Relaxed structures from a DFT study of these cases:
- N on Si's site with added H near the interface of Si3N4 on Si(001)
- N on Si's site near the interface of Si3N4 on Si(001)

They can include metastable forms and reference structures, such as a clean host or a free molecule. Learned potentials proposed many of the starting structures, and made any amorphous part.

A periodic cell (H19N73Si162, charge +2), relaxed in r2SCAN:
254
Lattice="11.5491 0 0 0 11.5491 0 0.5542 0.4135 28.1478" pbc="T T T"
N 6.875 3.548 0.03
Si 6.571 8.966 0.027
N 11.423 5.03 0.129
N 6.578 10.655 0.132
H 0.085 6.014 0.255
N 4.045 3.938 0.467
N 4.166 0.23 0.581
Si 9.735 0.445 0.791
Si 9.734 8.477 0.935
Si 9.93 4.558 0.975
Si 2.491 3.455 1.141
Si 5.648 3.804 1.21
Si 2.558 11.522 1.232
Si 2.825 7.721 1.328
Si 5.655 11.417 1.412
Si 5.225 7.838 1.537
Si 9.973 2.359 2.237
Si 2.138 5.662 2.359
Si 9.775 6.396 2.392
Si 5.891 5.811 2.512
Si 9.649 10.179 2.503
Si 6.004 1.92 2.581
Si 2.172 9.627 2.584
Si 2.28 1.805 2.716
Si 5.725 9.669 2.934
Si 8.046 2.142 3.735
Si 0.193 6.029 3.706
Si 0.217 2.126 3.797
Si 7.883 6.034 3.776
Si 0.109 9.855 3.778
Si 3.981 5.753 3.901
Si 7.831 9.828 3.958
Si 4.162 1.912 4.062
Si 3.849 9.716 4.227
Si 0.192 4.088 5.13
Si 7.941 4.06 5.128
Si 0.176 0.2 5.208
Si 7.91 0.249 5.235
Si 0.172 7.898 5.167
Si 4.06 3.907 5.318
Si 3.97 7.674 5.339
Si 7.863 7.865 5.258
Si 4.019 0.098 5.504
Si 9.841 4.019 6.529
Si 9.821 0.142 6.608
Si 2.079 3.994 6.58
Si 6.041 3.994 6.575
Si 2.033 7.81 6.629
Si 5.951 7.801 6.624
Si 9.812 7.819 6.574
Si 6.029 0.148 6.689
Si 2.027 0.167 6.697
Si 9.824 2.108 7.928
Si 2.053 2.113 7.999
Si 5.994 2.103 7.989
Si 2.07 5.892 7.982
Si 5.992 5.884 7.984
Si 9.814 5.9 7.958
Si 2.083 9.736 7.987
Si 5.991 9.725 7.988
Si 9.816 9.737 7.965
Si 4.028 2.099 9.3
Si 7.927 2.089 9.326
Si 4.034 5.9 9.299
Si 4.038 9.724 9.311
Si 11.699 2.097 9.356
Si 7.909 5.867 9.36
Si 11.715 5.877 9.35
Si 7.901 9.696 9.358
Si 11.726 9.698 9.357
Si 4.034 11.681 10.601
Si 7.909 11.688 10.629
Si 11.731 11.676 10.635
Si 4.024 4.007 10.688
Si 4.042 7.795 10.696
Si 7.891 7.769 10.742
Si 11.735 7.772 10.745
Si 7.893 3.962 10.768
Si 11.723 3.999 10.753
Si 5.962 11.708 11.94
Si 9.824 11.619 11.992
Si 2.121 11.689 11.959
Si 2.13 4.017 12.083
Si 5.916 3.963 12.093
Si 9.829 3.96 12.144
Si 9.812 7.74 12.118
Si 2.138 7.756 12.094
Si 5.947 7.75 12.099
Si 2.163 2.049 13.34
Si 2.092 9.771 13.301
Si 6.024 9.795 13.264
Si 9.868 1.949 13.374
Si 5.847 2.003 13.405
Si 9.818 9.721 13.377
Si 5.909 5.827 13.548
Si 2.157 5.868 13.572
Si 9.794 5.858 13.567
Si 4.08 9.889 14.519
Si 7.86 1.937 14.571
Si 0.299 1.913 14.705
Si 7.885 9.702 14.705
Si 11.754 9.702 14.718
Si 3.934 2.03 14.899
Si 7.826 5.783 14.936
Si 11.757 5.857 14.917
Si 4.053 5.812 15.074
Si 4.191 8.082 15.897
Si 7.875 11.664 15.994
Si 7.866 3.676 16.096
Si 11.71 3.792 16.076
Si 7.818 7.819 16.149
Si 0.437 11.564 16.137
Si 11.847 7.871 16.191
Si 3.765 11.562 16.171
Si 3.964 3.766 16.579
N 2.105 11.226 16.926
H 9.687 9.768 17.062
Si 9.837 0.643 17.3
Si 9.818 3.131 17.301
Si 9.787 8.287 17.31
Si 2.398 8.528 17.259
Si 5.933 11.63 17.437
Si 5.932 8.455 17.454
Si 6.145 3.176 17.653
Si 1.765 3.5 17.759
H 1.959 1.177 18.038
N 2.137 10.167 17.975
N 6.044 10.052 18.198
N 6.234 1.504 18.469
N 2.806 7.377 18.484
N 1.535 1.946 18.564
H 6.368 6.528 18.708
N 5.691 7.288 18.705
N 9.793 4.014 18.871
N 6.618 4.313 18.937
H 11.614 7.309 18.898
H 6.751 10.02 18.943
N 1.27 4.701 18.954
Si 4.2 6.808 19.386
N 11.193 9.952 19.417
N 3.982 5.089 19.453
Si 1.404 7.391 19.503
Si 9.99 11.214 19.454
Si 9.876 8.766 19.611
Si 1.335 10.242 19.621
Si 8.207 4.078 19.664
Si 11.301 4.329 19.776
Si 0.784 1.483 20.079
N 8.807 10.127 20.128
Si 6.406 1.691 20.233
Si 5.338 4.296 20.196
N 10.699 0.918 20.324
Si 2.422 4.969 20.3
N 1.808 8.849 20.391
H 10.056 1.668 20.562
N 7.813 2.637 20.617
N 5.088 2.704 20.704
N 0.504 3.036 20.693
N 1.684 11.616 20.67
N 1.75 6.448 20.836
H 4.033 10.277 20.856
N 9.301 7.805 20.965
N 8.373 5.081 21.067
H 6.12 8.634 21.098
N 4.196 7.203 21.156
N 10.932 5.149 21.282
N 5.997 0.583 21.527
Si 2.641 7.838 21.477
H 6.505 5.791 21.587
Si 8.365 9.254 21.585
N 5.766 5.103 21.668
Si 9.567 6.2 21.667
N 6.638 9.256 21.716
N 3.059 4.432 21.831
N 3.997 10.419 21.868
Si 8.28 3.629 21.991
Si 11.237 3.576 22.072
Si 4.877 1.814 22.169
Si 4.28 5.74 22.211
Si 2.659 11.51 22.174
Si 5.708 10.592 22.294
N 3.159 1.611 22.369
N 9.777 2.837 22.382
H 11.583 8.837 22.495
Si 2.493 3.145 22.842
H 11.014 11.639 22.791
N 11.307 8.014 23.02
N 2.413 8.148 23.064
N 0.809 3.089 23.234
N 8.973 9.578 23.222
N 9.272 6.462 23.404
N 7.978 3.848 23.708
N 5.438 2.055 23.823
Si 9.821 8.119 23.812
N 2.089 10.882 23.761
N 10.891 11.572 23.802
N 8.223 0.979 23.855
Si 9.097 2.455 23.901
N 4.214 5.988 23.919
Si 1.118 7.468 23.88
N 6.059 10.846 24.006
N 1.36 5.828 24.089
H 4.423 7.948 24.247
Si 9.232 11.116 24.166
Si 2.67 9.297 24.282
Si 6.591 0.906 24.442
N 3.083 3.56 24.38
H 0.588 5.334 24.527
Si 8.382 5.37 24.468
Si 2.822 5.236 24.746
N 4.298 8.859 24.68
Si 0.804 11.574 24.751
Si 11.976 2.773 24.851
N 7.035 6.338 24.89
Si 5.489 5.672 25.018
N 10.266 2.548 25.077
Si 4.466 2.824 25.069
N 1.416 8.466 25.285
Si 5.558 9.794 25.282
N 1.292 1.513 25.536
N 10.107 8.42 25.539
N 5.242 4.166 25.792
N 11.94 4.111 25.921
N 8.822 10.864 25.85
N 9.113 4.936 26.006
N 11.906 10.734 26.127
N 6.588 1.028 26.194
Si 10.295 3.766 26.244
Si 11.678 9.054 26.226
N 3.933 1.754 26.32
N 6.991 8.864 26.288
Si 8.832 9.248 26.338
Si 6.766 7.1 26.449
N 2.814 5.357 26.494
N 4.763 10.596 26.533
N 5.19 6.545 26.583
Si 2.312 1.733 26.934
Si 8.015 0.406 27.024
Si 5.046 0.655 26.997
H 4.021 10.069 26.973
Si 4.444 5.082 27.071
Si 1.424 4.59 27.167
H 10.206 3.3 27.634
Si 8.581 5.115 27.673
N 7.781 6.608 27.706
Si 12.017 11.077 27.804
N 9.051 1.331 27.919
N 2.061 3.191 27.945
H 2.986 8.306 28.048
N 11.623 9.253 28.005
N 2.046 11.896 27.996
H 7.761 2.993 28.102
H 8.391 7.334 28.07
N 8.859 9.021 28.054

A periodic cell (H19N73Si162), relaxed in r2SCAN:
254
Lattice="11.5491 0 0 0 11.5491 0 0.5542 0.4135 28.1478" pbc="T T T"
N 6.858 3.532 0.022
Si 6.559 8.951 0.033
N 11.4 5.03 0.088
N 6.55 10.64 0.11
H 0.102 5.996 0.261
N 4.037 3.942 0.449
N 4.158 0.231 0.564
Si 9.716 0.46 0.783
Si 9.727 8.471 0.947
Si 9.923 4.562 0.981
Si 2.482 3.462 1.137
Si 5.638 3.801 1.208
Si 2.55 11.521 1.23
Si 2.831 7.717 1.339
Si 5.647 11.418 1.404
Si 5.227 7.83 1.551
Si 9.977 2.366 2.217
Si 2.144 5.658 2.361
Si 9.785 6.391 2.381
Si 5.9 5.803 2.518
Si 9.653 10.198 2.475
Si 6.001 1.919 2.576
Si 2.185 9.635 2.579
Si 2.284 1.807 2.705
Si 5.736 9.679 2.927
Si 8.049 2.156 3.732
Si 0.202 6.049 3.714
Si 0.217 2.143 3.791
Si 7.893 6.042 3.785
Si 0.121 9.872 3.77
Si 3.99 5.762 3.91
Si 7.848 9.836 3.953
Si 4.164 1.928 4.066
Si 3.866 9.722 4.228
Si 0.214 4.099 5.125
Si 7.959 4.069 5.139
Si 0.194 0.212 5.196
Si 7.922 0.256 5.23
Si 0.197 7.917 5.157
Si 4.085 3.92 5.333
Si 3.984 7.691 5.345
Si 7.88 7.878 5.26
Si 4.034 0.11 5.5
Si 9.866 4.044 6.538
Si 9.843 0.162 6.606
Si 2.095 4.019 6.589
Si 6.064 4.021 6.608
Si 2.052 7.833 6.637
Si 5.969 7.822 6.639
Si 9.843 7.848 6.573
Si 2.042 0.186 6.696
Si 6.045 0.166 6.694
Si 9.861 2.126 7.93
Si 2.078 2.13 8.004
Si 6.026 2.112 8.008
Si 2.096 5.92 7.993
Si 6.029 5.924 8.025
Si 9.865 5.935 7.96
Si 6.015 9.748 8.007
Si 2.103 9.758 7.995
Si 9.851 9.758 7.972
Si 4.05 2.119 9.315
Si 7.971 2.104 9.338
Si 4.047 5.939 9.334
Si 4.055 9.763 9.331
Si 11.731 2.116 9.375
Si 0.206 5.916 9.38
Si 7.976 5.938 9.379
Si 0.211 9.736 9.383
Si 7.938 9.732 9.37
Si 4.06 0.162 10.639
Si 4.042 4.026 10.706
Si 7.953 4.008 10.735
Si 4.062 7.847 10.737
Si 0.221 11.702 10.681
Si 7.984 11.704 10.665
Si 0.212 4.024 10.765
Si 0.232 7.813 10.785
Si 7.977 7.839 10.8
Si 6.017 0.199 11.935
Si 5.979 4.042 12.04
Si 2.152 11.721 12.024
Si 2.15 4.012 12.125
Si 9.858 3.989 12.133
Si 5.994 7.806 12.103
Si 9.89 11.631 12.076
Si 2.161 7.831 12.171
Si 9.908 7.86 12.218
Si 5.95 2.099 13.326
Si 6.123 9.84 13.27
Si 9.908 1.996 13.399
Si 2.185 2.053 13.44
Si 2.164 9.846 13.436
Si 5.919 5.873 13.537
Si 9.789 5.89 13.534
Si 2.187 5.885 13.58
Si 10.04 9.817 13.613
Si 4.203 9.952 14.545
Si 7.902 1.993 14.575
Si 7.982 9.729 14.716
Si 11.825 1.892 14.798
Si 4.101 2.151 14.809
Si 11.737 5.836 14.841
Si 7.828 5.837 14.908
Si 4.071 5.845 15.089
Si 0.478 9.773 15.131
Si 4.208 8.125 15.908
Si 7.959 11.696 15.971
Si 7.822 3.752 16.078
Si 11.634 3.831 16.052
Si 4.226 11.749 16.059
Si 11.819 7.71 16.203
Si 7.807 7.848 16.151
Si 3.971 3.753 16.594
N 0.981 10.656 16.689
Si 11.868 0.711 16.913
H 3.075 11.762 16.988
H 9.767 9.75 17.069
Si 2.329 8.407 17.187
Si 9.723 3.219 17.308
Si 9.778 8.264 17.305
Si 6.134 11.665 17.395
Si 9.599 0.783 17.475
Si 5.938 8.494 17.459
Si 6.145 3.201 17.656
Si 1.665 3.359 17.68
N 1.666 9.952 17.815
N 1.042 1.706 18.236
N 6.095 10.093 18.189
N 6.288 1.535 18.461
N 2.819 7.369 18.473
N 5.698 7.334 18.726
H 6.417 6.618 18.787
H 11.615 7.263 18.847
N 9.769 4.075 18.877
N 1.3 4.562 18.939
H 6.793 10.031 18.941
N 6.626 4.329 18.951
N 4.002 5.09 19.428
Si 4.21 6.811 19.37
Si 1.396 7.378 19.458
N 11.029 9.943 19.517
Si 9.807 11.186 19.534
Si 9.76 8.725 19.618
Si 1.177 10.166 19.558
Si 8.198 4.085 19.688
Si 11.299 4.28 19.757
Si 0.614 1.375 19.969
N 8.64 10.05 20.144
Si 6.41 1.682 20.215
Si 5.342 4.291 20.189
Si 2.441 4.949 20.244
N 10.565 0.842 20.428
N 1.765 8.833 20.357
N 7.806 2.631 20.63
N 0.449 2.928 20.627
N 1.622 11.583 20.554
H 9.959 1.622 20.668
N 5.086 2.693 20.685
N 1.735 6.417 20.779
H 4.012 10.268 20.799
N 9.246 7.753 20.984
N 8.366 5.059 21.107
N 4.165 7.193 21.141
H 6.04 8.585 21.128
N 10.943 5.088 21.273
Si 2.602 7.816 21.442
N 5.978 0.553 21.496
H 6.499 5.77 21.61
Si 8.282 9.18 21.619
N 5.746 5.095 21.668
Si 9.58 6.157 21.687
N 3.042 4.411 21.791
N 6.557 9.183 21.773
N 3.951 10.409 21.809
Si 11.231 3.499 22.033
Si 8.271 3.601 22.01
Si 4.857 1.784 22.136
Si 2.6 11.492 22.091
Si 4.254 5.731 22.192
N 3.133 1.583 22.307
Si 5.659 10.568 22.279
N 9.764 2.806 22.392
H 11.545 8.817 22.485
Si 2.483 3.118 22.802
H 10.969 11.615 22.776
N 11.277 7.985 23
N 2.38 8.129 23.03
N 0.804 3.045 23.198
N 8.93 9.532 23.231
N 9.286 6.415 23.424
N 7.966 3.809 23.724
N 2.047 10.867 23.699
N 8.203 0.949 23.845
N 5.411 2.032 23.793
Si 9.804 8.085 23.821
N 10.86 11.537 23.788
Si 9.089 2.419 23.91
N 4.194 5.976 23.899
Si 1.095 7.449 23.861
N 6.021 10.834 23.987
N 1.345 5.809 24.061
H 4.389 7.935 24.227
Si 2.639 9.289 24.24
Si 9.204 11.082 24.165
N 3.071 3.54 24.34
Si 6.566 0.888 24.426
H 0.575 5.31 24.496
Si 8.379 5.329 24.483
N 4.267 8.854 24.643
Si 2.807 5.214 24.724
Si 0.784 11.557 24.726
Si 11.976 2.754 24.826
N 7.03 6.308 24.876
Si 4.449 2.805 25.046
Si 5.476 5.657 24.997
N 10.268 2.516 25.071
N 1.393 8.457 25.255
Si 5.529 9.778 25.268
N 1.29 1.494 25.51
N 10.095 8.405 25.537
N 5.223 4.15 25.765
N 8.802 10.842 25.845
N 11.941 4.096 25.887
N 9.109 4.894 26.012
N 11.905 10.723 26.109
N 6.568 1.012 26.173
Si 10.303 3.732 26.245
Si 11.667 9.046 26.222
N 3.918 1.741 26.3
N 6.973 8.844 26.273
Si 8.815 9.228 26.341
Si 6.756 7.081 26.435
N 2.802 5.34 26.467
N 4.732 10.585 26.511
N 5.176 6.531 26.553
Si 2.3 1.72 26.925
Si 5.029 0.641 26.988
H 4.007 10.053 26.974
Si 7.995 11.942 27.019
Si 1.411 4.579 27.149
Si 4.432 5.068 27.053
H 10.264 3.267 27.63
Si 8.578 5.09 27.681
N 7.776 6.586 27.682
Si 12 11.081 27.793
N 9.028 1.329 27.895
N 2.053 3.185 27.929
N 11.605 9.254 27.992
N 2.038 11.886 27.984
H 7.756 2.979 28.118
H 8.367 7.317 28.067
H 2.995 8.306 28.057
N 8.843 9.002 28.052

A periodic cell (H19N73Si162), relaxed in r2SCAN:
254
Lattice="11.5491 0 0 0 11.5491 0 0.5542 0.4135 28.1478" pbc="T T T"
N 6.857 3.54 0.018
Si 6.556 8.961 0.037
N 11.397 5.044 0.1
N 6.545 10.649 0.112
H 0.103 6.008 0.282
N 4.034 3.943 0.457
N 4.153 0.242 0.57
Si 9.714 0.464 0.789
Si 9.916 4.571 0.979
Si 9.72 8.478 0.953
Si 2.479 3.464 1.144
Si 5.639 3.802 1.205
Si 2.547 11.523 1.233
Si 2.827 7.716 1.33
Si 5.642 11.422 1.406
Si 5.221 7.831 1.543
Si 9.977 2.37 2.211
Si 2.141 5.657 2.355
Si 9.779 6.397 2.378
Si 5.898 5.804 2.507
Si 9.651 10.203 2.478
Si 6.002 1.918 2.569
Si 2.185 9.63 2.576
Si 2.28 1.804 2.705
Si 5.731 9.677 2.921
Si 8.051 2.146 3.716
Si 0.199 6.043 3.704
Si 0.214 2.135 3.786
Si 7.889 6.035 3.772
Si 0.121 9.864 3.765
Si 3.991 5.753 3.898
Si 7.844 9.833 3.941
Si 4.164 1.912 4.056
Si 3.866 9.709 4.227
Si 0.208 4.09 5.112
Si 7.956 4.056 5.112
Si 0.201 7.907 5.146
Si 0.195 0.203 5.19
Si 7.922 0.249 5.217
Si 7.883 7.872 5.235
Si 4.082 3.905 5.312
Si 3.994 7.674 5.338
Si 4.039 0.098 5.495
Si 9.854 4.027 6.514
Si 9.84 7.836 6.549
Si 9.84 0.15 6.592
Si 2.094 4.001 6.567
Si 6.063 3.994 6.572
Si 2.058 7.812 6.622
Si 5.989 7.803 6.621
Si 2.046 0.17 6.688
Si 6.052 0.15 6.684
Si 9.852 2.114 7.911
Si 9.846 5.919 7.924
Si 9.85 9.741 7.949
Si 2.081 2.117 7.988
Si 6.03 2.101 7.989
Si 2.099 5.894 7.972
Si 6.051 5.886 7.982
Si 2.114 9.733 7.979
Si 6.033 9.726 7.988
Si 4.057 2.107 9.293
Si 7.968 2.087 9.33
Si 11.725 2.105 9.345
Si 4.079 5.92 9.274
Si 11.732 5.891 9.326
Si 4.075 9.732 9.305
Si 7.976 5.875 9.366
Si 0.211 9.707 9.35
Si 7.95 9.701 9.361
Si 0.221 11.682 10.63
Si 4.077 11.685 10.598
Si 7.984 11.685 10.646
Si 4.102 4.033 10.657
Si 11.751 4.017 10.728
Si 4.067 7.801 10.695
Si 11.744 7.77 10.734
Si 8.012 3.958 10.773
Si 7.931 7.777 10.76
Si 6.019 0.176 11.922
Si 6.019 4.029 12.042
Si 2.178 4.099 12.001
Si 9.899 11.598 12.034
Si 2.16 11.71 11.954
Si 9.844 7.723 12.144
Si 2.14 7.78 12.077
Si 5.968 7.786 12.107
Si 9.937 3.873 12.213
Si 2.359 2.152 13.215
Si 6.09 2.07 13.312
Si 2.058 9.774 13.299
Si 6.01 9.833 13.283
Si 9.844 9.696 13.431
Si 10.169 1.836 13.514
Si 9.819 5.81 13.573
Si 2.18 5.887 13.556
Si 5.947 5.86 13.554
Si 4.025 9.98 14.498
Si 8.057 1.921 14.563
Si 4.182 2.256 14.691
Si 7.875 9.712 14.708
Si 11.762 9.588 14.793
Si 0.8 1.826 14.86
Si 11.776 5.74 14.897
Si 7.855 5.787 14.952
Si 4.064 5.9 15.062
Si 3.596 0.344 15.839
N 1.735 0.643 15.917
Si 4.086 8.187 15.908
Si 7.858 11.667 16.002
Si 7.914 3.656 16.095
Si 11.765 3.7 16.107
Si 11.782 7.696 16.188
Si 7.76 7.843 16.164
Si 4.012 3.834 16.533
Si 0.631 11.037 16.646
H 9.767 9.717 17.082
Si 2.225 8.526 17.242
Si 9.857 0.558 17.335
Si 9.846 3.069 17.31
Si 9.742 8.23 17.33
Si 5.842 8.526 17.421
Si 5.806 11.725 17.359
Si 6.154 3.214 17.624
Si 1.805 3.481 17.773
N 1.595 10.128 17.893
N 5.889 10.143 18.134
H 2.122 1.183 18.167
N 6.189 1.542 18.443
N 2.764 7.427 18.486
N 1.618 1.93 18.629
N 5.639 7.378 18.704
H 6.377 6.684 18.775
N 9.798 3.994 18.868
N 6.623 4.333 18.928
H 11.587 7.31 18.924
H 6.575 10.143 18.899
N 1.282 4.683 18.969
N 3.978 5.123 19.442
Si 4.166 6.85 19.375
Si 1.377 7.395 19.523
Si 9.886 11.189 19.521
Si 9.747 8.743 19.642
N 11.049 9.905 19.633
Si 8.205 4.066 19.652
Si 1.183 10.191 19.66
Si 11.299 4.322 19.774
Si 0.758 1.462 20.086
N 8.652 10.111 20.143
Si 6.37 1.696 20.205
Si 5.337 4.32 20.177
N 10.652 0.924 20.313
Si 2.424 4.98 20.295
N 1.785 8.849 20.417
H 10.024 1.704 20.481
N 7.793 2.62 20.599
N 5.072 2.728 20.696
N 0.467 3.018 20.688
N 1.614 11.578 20.679
N 1.737 6.446 20.846
H 3.987 10.268 20.858
N 9.2 7.78 20.991
N 8.358 5.056 21.065
H 6.032 8.613 21.144
N 4.173 7.215 21.158
N 10.913 5.146 21.279
N 5.95 0.579 21.5
Si 2.618 7.839 21.491
H 6.494 5.808 21.587
Si 8.275 9.23 21.615
N 5.755 5.12 21.657
Si 9.535 6.182 21.677
N 3.051 4.431 21.821
N 6.555 9.225 21.77
N 3.951 10.417 21.867
Si 8.255 3.606 21.983
Si 4.846 1.819 22.148
Si 11.208 3.565 22.065
Si 4.265 5.745 22.204
Si 2.612 11.502 22.169
N 3.124 1.609 22.339
Si 5.657 10.597 22.298
N 9.752 2.824 22.378
H 11.545 8.826 22.479
Si 2.469 3.146 22.827
H 10.983 11.62 22.788
N 11.277 8.008 23.015
N 2.389 8.145 23.077
N 0.787 3.089 23.223
N 8.928 9.563 23.231
N 9.257 6.443 23.413
N 7.952 3.833 23.702
N 8.196 0.972 23.848
N 5.406 2.054 23.805
Si 9.793 8.109 23.816
N 2.058 10.881 23.762
N 10.86 11.555 23.799
Si 9.077 2.445 23.899
N 4.196 5.986 23.911
Si 1.089 7.47 23.885
N 6.022 10.855 24.003
N 1.338 5.829 24.085
H 4.399 7.951 24.243
Si 9.2 11.106 24.168
Si 2.643 9.297 24.292
Si 6.562 0.911 24.438
N 3.059 3.558 24.365
H 0.573 5.33 24.532
Si 8.363 5.35 24.473
Si 2.803 5.235 24.739
N 4.273 8.86 24.68
Si 11.962 2.773 24.843
Si 0.773 11.572 24.753
N 7.018 6.327 24.882
Si 5.471 5.669 25.012
N 10.253 2.541 25.066
Si 4.44 2.822 25.06
N 1.386 8.467 25.288
Si 5.535 9.794 25.283
N 1.273 1.511 25.528
N 10.084 8.419 25.538
N 5.219 4.163 25.779
N 8.792 10.858 25.846
N 11.926 4.11 25.908
N 9.095 4.914 26.003
N 11.878 10.737 26.127
N 6.564 1.035 26.184
Si 10.283 3.751 26.245
Si 11.652 9.057 26.237
N 3.909 1.753 26.308
N 6.969 8.858 26.279
Si 8.808 9.244 26.343
Si 6.75 7.095 26.442
N 2.797 5.355 26.483
N 4.733 10.603 26.521
N 5.173 6.541 26.569
Si 2.291 1.732 26.936
Si 7.99 0.406 27.025
Si 5.025 0.659 26.996
H 4.02 10.065 26.995
Si 4.427 5.08 27.066
Si 1.405 4.592 27.162
H 10.22 3.272 27.623
Si 8.572 5.104 27.677
N 7.773 6.6 27.687
Si 11.992 11.088 27.808
N 9.027 1.334 27.902
N 2.046 3.195 27.939
H 2.992 8.307 28.048
N 11.601 9.259 28.005
N 2.032 11.892 27.989
H 7.757 2.988 28.11
H 8.37 7.329 28.068
N 8.84 9.015 28.054
